Simulation summary

orthorhombic Al3BAs3Sb (Amm2), -1% [001] uniaxial strain / HSE / a-axis length 3.938 Å / unit-cell parameter b 7.904 Å / cell parameter along the c axis 11.14 Å / calculated density 4.196 g/cm3 / mean distance to the closest neighbouring atom 2.297 Å / minimum first-shell coordination distance d_min of Sb 2.358 Å
TiNb3Pd12 (P-3m1) / GGA-PBEsol / lowest Γ-point phonon frequency excluding acoustic modes (imaginary reported as negative) 65.13 cm^-1